DFT results

wurtzite aluminum nitride, indium-on-aluminum substitution (In(Al)), 1-in-18 replacement
functional: GGA-PBEsol
lattice constant a: 3.135 Å
lattice constant c: 5.030 Å
mean distance from the doped site to its 4 nearest neighbours: 2.102 Å
change in volume per atom: 2.349 %

zinc sulfide (ZnS) (space group P3m1), bismuth-on-sulfur substitution (Bi(S)), 1-in-18 replacement
functional: GGA-PBE
lattice constant a: 3.872 Å
lattice constant c: 6.402 Å
mean distance from the doped site to its 4 nearest neighbours: 2.638 Å
change in volume per atom: 2.850 %

SnPtSe4 (space group P2/m), In substituting for Sn, 1 in 4
functional: r2SCAN+D3(BJ)
lattice constant a: 5.489 Å
lattice constant b: 3.814 Å
lattice constant c: 6.578 Å
mean distance from the doped site to its 6 nearest neighbours: 2.729 Å
change in volume per atom: -2.957 %

ferroelectric lithium tantalate
functional: GGA-PBE
lattice constant a: 5.192 Å
lattice constant c: 13.92 Å
density: 7.232 g/cm³
mean distance to the nearest neighbour: 1.952 Å
mean distance from Ta to its 6 nearest neighbours: 2.007 Å
observed: a = 5.154, c = 13.784 Å (298 K, melt Ta/Li ratio 1.000), density 7450 kg/m³ (single crystal, trigonal 3m)

InSbTe₃ (space group R3m)
functional: PBE+D3(BJ)
lattice constant a: 4.276 Å
lattice constant c: 29.17 Å
density: 6.680 g/cm³
mean distance to the nearest neighbour: 2.985 Å
mean spacing of the layers: 9.722 Å

TaC, (11-20) film, about 11 Å thick
functional: GGA-PBEsol
lattice constant a: 2.860 Å
lattice constant b: 5.236 Å
mean distance to the nearest neighbour: 2.170 Å
height between the outermost atoms: 8.813 Å

GaAlN2 (space group P3m1), Cd substituting for Al (site 1 of 2), 1 in 8
functional: GGA-PBE
lattice constant a: 3.196 Å
lattice constant c: 10.43 Å
mean distance from the doped site to its 4 nearest neighbours: 2.180 Å
change in volume per atom: 2.944 %

VN (space group P63/mmc)
functional: r²SCAN
lattice constant a: 2.758 Å
lattice constant c: 5.157 Å

gamma-germanium nitride
functional: GGA-PBE
lattice constant a: 8.312 Å
observed: a = 8.213 Å (γ, spinel)

ZrSn₃Se₈ (space group P3̄m1)
functional: r2SCAN+D3(BJ)
lattice constant a: 7.648 Å
lattice constant c: 6.211 Å
density: 5.696 g/cm³
mean distance to the nearest neighbour: 2.707 Å
mean spacing of the layers: 6.211 Å

Nb4CP3 (space group P3m1), S substituting for P (site 3 of 6), 5.56% S
functional: r²SCAN
lattice constant a: 3.324 Å
lattice constant c: 25.01 Å
mean distance from the doped site to its 6 nearest neighbours: 2.652 Å
change in volume per atom: 0.301 %

ordered Sb₂Se₁.₅Te₁.₅, chlorine-on-selenium substitution (Cl(Se)) (6-fold site) in a sheet, 1-in-6 replacement
functional: r²SCAN
lattice constant a: 4.241 Å
lattice constant b: 7.117 Å
height between the outermost atoms: 7.605 Å
mean distance from the doped site to its 6 nearest neighbours: 3.146 Å
change in area per atom: 1.216 %